Computed values

## cubic TlPd3H in Pm-3m, at the r2SCAN equilibrium geometry
r2SCAN meta-GGA results
ballistic conductance per unit area across the (001) plane: 0.151 ×10¹⁵ S/m²
ballistic conductance per unit area across the (110) plane: 0.154 ×10¹⁵ S/m²
ballistic conductance per unit area across the (111) plane: 0.157 ×10¹⁵ S/m²

## CO/porous graphene (one molecule, free-standing sheet, fused two-ring C10 unit removed, 8 rim atoms with one H each)
transition-state theory on r2SCAN+rVV10 results
remark: not checked against measurements; rough, by a factor of ten or more; no tunnelling
log10(rate/s⁻¹) for single-pore barrier crossing from the gas (p = 1 bar, T = 25 °C): 1.8
log10 of the permeation rate prefactor (s⁻¹ per pore, from the gas phase at 1 bar, 25 °C): 5.3
log10(rate/s⁻¹) for single-pore barrier crossing from the gas (p = 1 bar, T = 400 °C): 4.3
log10 of the permeation rate prefactor (s⁻¹ per pore, from the gas phase at 1 bar, 400 °C): 5.8

## lutetium-doped wurtzite Al0.83Sc0.17N (8.33% of cation sites), zero pressure, one Al36Sc8Lu4N48 SQS
r2SCAN meta-GGA results
remark: the same calculation in r2SCAN+rVV10 missed its lab check
thickness coupling coefficient kt²: 14.3 %

## unimolecular decomposition of PbCl4(g) to PbCl3(g) and Cl(g)
B2GP-PLYP-D3(BJ)//ωB97X-D3(BJ) results
remark: not checked against measurements
bond strength (BDE, 0 K): 2.45 eV

## Ru(0001) surface with a 1/4 ML p(2×2) oxygen adlayer in hcp hollow sites, surface Ru atom (bonded to H and 9 Ru, and to S of the adsorbate; 1.2 Å below the adsorbate-free surface's top heavy atom) beside reacted PhSH (split into C6H5S (on O and Ru) and H (on Ru)), coverage = 0.99/nm2
PBEsol ΔSCF on r2SCAN+rVV10 geometries results
remark: its lab check passed, but had no case like this; other products may be lower
Fermi-referenced Ru 3d5/2 XPS binding energy calibrated to a single measured peak: 279.84 eV
ΔBE(Ru 3d5/2) vs. the substrate peak: -0.15 eV

## amorphous 5:1:3 indium-gallium-zinc oxide, Zn atom (bonded to 4 O; 2.24 Å from the defect) at interstitial H (charge +1; as a hydroxyl; nearest metals Zn at 2.2 Å, Ga at 2.4 Å, In at 2.5 Å, In at 2.8 Å and In at 2.9 Å)
HSE06 on r2SCAN geometries results
remark: such values missed their lab check; a learned potential made the glass
⁶⁷Zn quadrupole coupling C_Q (eQV_zz/h): 19.8 MHz

## low-density a-InGaZnO4 (ρ = 5.24 g/cm³), In atom (bonded to 4 O; to 5 O without the defect; 2.45 Å from the defect) at an O vacancy (charge 0; the missing O was bonded to 2 In and 1 Ga; nearest metals In at 2.4 Å, In at 2.5 Å, Ga at 3.1 Å, Ga at 3.4 Å and In at 3.5 Å)
LAK on r2SCAN geometries results
remark: such values missed their lab check, which had only other elements; a learned potential made the glass
¹¹⁵In C_Q: 328 MHz

## reaction H2* + I* → HI* + H* on Si-terminated TiSi(210) (axes b < c < a)
optB88-vdW//rev-vdW-DF2 results
remark: the same calculation in rev-vdW-DF2 missed its lab check
activation energy E_a (reference: reactants adsorbed separately): 1.45 eV